Simulation summary

formula & case & theory & remark & result \\
\hline
O vacancy with added F near the interface of Hf0.5Zr0.5O2/SiO2 on Si(001) & at 0.1 Å from interface 2 into a-Hf0.5Zr0.5O2 (first SiO2/a-Hf0.5Zr0.5O2 interface) & HSE06 & one site in one model; the defect moves or rebonds away from this site; includes a wider rearrangement of the stack; a lower state of another sort isn't counted; a lower structure may be missing; not checked against measurements & energy gained on binding a free fluorine atom when the Fermi level lies at the valence band maximum of silicon 4.79 eV; BE relative to gas-phase atomic F (EF = (EC + EV)/2 of Si, positive = favorable binding) 5.35 eV \\
amorphous SiO2 surface with 4.1 fluorine atoms per square nanometer & etch step (*O)3SiF + HF(g) + H2O(g) → (*O)2SiF2 + *OH + H2O(g) (HF breaking the Si-O back bond, with H2O as the proton's relay), attack on the 1.64 Å bond of the Si with pre-reaction bonds to F (1.56 Å) and O (1.61, 1.62, 1.64 Å), in a cell of 1.45 nm² & HSE06-D3(BJ)//r2SCAN+rVV10 with a ωB97M-V cluster correction & not checked against measurements; one patch of a glass that a learned potential made; one site of one small amorphous model; the surface is metastable, as it has a lower form & simultaneous adsorption energy of both reactant molecules (below zero when bound) -0.94 eV; reaction energy from separated reactants to separated products -1.19 eV; ΔE (separated reactants → adsorbed products) -1.75 eV; desorption energy of the gas-phase product 0.56 eV \\
single F-for-S substitution in a freestanding 2H-MoS2 monolayer strained in plane to εxx = εyy = +4% & - & r2SCAN+rVV10 & such values missed their lab check & (+/0) defect level above the top of the valence band 0.29 eV; donor ionization energy (+/0) 0.59 eV; (+1/0) transition level referenced to vacuum -5.61 eV \\
reaction Ru(cymene)(tmm)* → Ru(CH2C(CH)CH2)(cymene)* + H* on Ru(0001) precovered with 7.5 NH per nm² & 1.59 nm² cell, cymene: p-cymene, tmm: trimethylenemethane & RPBE//rev-vdW-DF2 & the layer has a lower arrangement that the search missed; the reactant is unbound in this method, so this means little & transition-state energy relative to the adsorbed reactant 1.60 eV \\